Simulation summary

CaCu4Al [Cmmm, no. 65] / DFT-PBEsol / magnetic moment per atom: 0.00 μ_B/atom